Calculated properties

SnGe2Te3 (P1), P1 order with 50% unlike pairs by DFT-PBEsol -> atomic volume 27.6 Å3/atom
TaWSSe3 (P3m1, no. 156) by DFT (LDA) -> density of states within about 0.2 eV of the Fermi energy 0.438 states/eV per atom
zinc-blende InN by GFN1-xTB (tight binding) -> transverse sound velocity v_t of the polycrystalline aggregate 2.229 km/s, Debye temperature from elastic wave velocities 287.0 K [experiment: InN (P63mc): Debye temperature 660 K (calorimetric, fit over narrow temperature range, heat capacity Debye fit)]
Zn2TiMnO6 (P4/mmm, no. 123), on the lattice of Cd2TiMnO6 by DFT-PBE (remark: doubtful) -> density of states within about 0.2 eV of the Fermi energy 0.151 states/eV per atom, spin polarization near the Fermi level 29.90 %
CoAuSn8 (C222, no. 21), on the lattice of PdAuSn8 by DFT (r2SCAN) -> density of states within about 0.2 eV of the Fermi energy 0.382 states/eV per atom
CuH (P63mc), +2% biaxial strain in the (10-10) plane, other dimensions held by GW (G0W0 from PBEsol) -> theoretical band gap 0.91 eV
Ga4N2PAs (Pm, no. 6), +2.4% biaxial strain in the (010) plane by PET-OMat-S (machine-learned potential) -> atomic volume 17.2 Å3/atom
ZrNbMo2N4 (P2/m), -0.75% biaxial strain in the (001) plane by DFT-PBEsol -> density of states within about 0.2 eV of the Fermi energy 0.312 states/eV per atom, energy difference ΔE with respect to the unstrained lattice 2.438 meV per atom, average in-plane stress (tensile positive) -5.058 GPa
FeSi-type RuSi (P2_13, no. 198), +1.5% uniaxial strain along [001], other dimensions held by DFT-PBE -> energy difference ΔE with respect to the unstrained lattice 2.271 meV per atom, uniaxial stress (tension positive) 4.104 GPa
anatase HfO2 (I4_1/amd, no. 141) by DFT-PBE -> energy relative to the fluorite phase -60.11 meV per atom
GaScBN3 (P3m1, no. 156) by DFT (r2SCAN) -> theoretical band gap 2.75 eV
Ni2In3 (P-3m1, no. 164) by DFT-PBE -> unit-cell parameter a 4.432 Å, unit-cell edge length c 5.369 Å, volumetric mass density 8.398 g/cm3, ⟨d_NN⟩ 2.659 Å, minimum first-shell distance around Ni 2.657 Å, distance from nickel to the furthest atom in its first coordination sphere 2.972 Å [experiment: a = 4.387, c = 5.295 Å (δ', D5_13)]
ilmenite (TiFeO3), +3% biaxial strain in the (0001) plane by optB88-vdW -> density of states within about 0.2 eV of the Fermi energy 0.429 states/eV per atom, spin polarization near the Fermi level -100 %, largest local spin magnetic moment μ_spin 3.579 μ_B [experiment: unstrained TiFeO3 (R-3): ordered moment 4 μB (for Fe, approximate, neutron diffraction)]
CaHfO2S (P4/mmm, no. 123), at 3 GPa by DFT-PBE -> bulk modulus K 131 GPa
alpha-WC by DFT (LDA) -> enthalpy of formation -0.27 eV atom⁻¹ [experiment: formation enthalpy -40.2 kJ/mol (298 K)]
SrAl2Si2 (P-3m1, no. 164) by CHGNet 0.3.0 (machine-learned potential) (remark: without LO-TO splitting) -> highest optical phonon frequency at Γ 209 cm⁻¹
Pt4GeSi (P-6m2) by DFT-PBE -> density of states within about 0.2 eV of the Fermi energy 0.453 states/eV per atom
ordered BeCdSe0.5Te1.5 (R3m, no. 160) by DFT-PBE (remark: doubtful) -> average electronic part of the relative permittivity 7.946, orientationally averaged refractive index in the long-wavelength limit 2.819
BaCrSi3O9 (P-6c2, no. 188) by DFT (r2SCAN) -> largest local spin magnetic moment μ_spin 2.020 μ_B
BiSbSe3, atomically thin sheet, +1% biaxial strain in its plane by HSEsol -> theoretical band gap 0.88 eV
Ba4Zr2SnPbO12 (I4/mmm, no. 139), +2.25% shear strain between [110] and [001] by DFT-PBEsol -> energy difference ΔE with respect to the unstrained lattice 1.847 meV per atom, shear stress σ_s 1.788 GPa
ordered In0.4Ga0.6As (R3m, no. 160) by DFT (r2SCAN) -> enthalpy of formation -0.40 eV atom⁻¹
Sc2VN3 (P-3m1, no. 164), +1.2% uniaxial strain along [11-20] by DFT-PBE -> theoretical band gap 0.00 eV
fluorite-type SrCl2 (Fm-3m) by DFT-PBEsol -> static relative permittivity 7.8 [experiment: static permittivity 9.19 (298 K)]